Task: estimate the r2SCAN+rVV10 result for a slab model of the orthorhombic Pca21 Hf0.5Zr0.5O2 (111) surface (free-standing, 6 cation layers) (polar axis c, Hf and Zr in alternate planes, 1×2 cell, with 2 × (OH⁻ added on the positive face and H⁺ added on the negative face), doped with 2 Y for Hf and 1 O vacancy per 91 Å² cell, dopants in the outermost cation layer at the polarization's positive face) (remark: not checked against measurements; includes a lasting rearrangement of the host; sensitive to the arrangement of H).
Answer: change in vacuum-level discontinuity on dopant incorporation (surface with positive polarization charge minus surface with negative polarization charge) -0.23 eV